According to r2SCAN, the (11-20) trigonal GeSi2C2Sn surface in P3m1, no. 156 (film 7.0 angstroms in thickness) has a workfunction of 4.90 eV.
Experimentally, WSi2 (I4/mmm) has a work function of 4.7 eV (300 K). According to PBE, the (110) tetragonal tungsten disilicide surface in I4/mmm, no. 139 (film 6.9 angstroms in thickness) has a workfunction of 4.33 eV.
At the PET-OMat-S (machine-learned potential) level, a neutral P monovacancy (VP) (next to 1 Mo, 2 Ta and 3 W) in monoclinic Ta2WMoP4 in Cm, no. 8 (24-atom supercell, referenced to the pure elements) shows a defect formation enthalpy ΔH_f of 3.41 eV.
According to PBE+D3(BJ), a 2D sheet of monoclinic WMoS4 in Pm, no. 6 (1 ML) has an ionisation energy of 5.81 eV.
At the r2SCAN+rVV10 level, a neutral Te-on-W antisite in TaWS3Te in P3m1 (24-atom cell) shows a mean radial displacement of the defect's first coordination shell (positive outward) of 0.223 Å and a largest host-atom relaxation distance of 0.286 Å.
According to r2SCAN+rVV10, the (11-20) trigonal InGaAlAs3 surface in P3m1, no. 156 (film 6.2 angstroms in thickness) has an ionisation energy of 5.34 eV.
At the PBE level, the (11-20) hexagonal Ti2NCl surface in P-6m2, no. 187 (film 9.0 angstroms in thickness) shows a workfunction of 3.40 eV.
According to LAK, a B-on-Si substitution (BSi) (site 2 of 2) in tetragonal HfZrSi2O8 in I-4m2, no. 119 (x_B = 16.7%) has a net spin magnetization integrated over the cell of 1 Bohr magnetons and a maximum atom-resolved spin moment of 0.202 Bohr magnetons.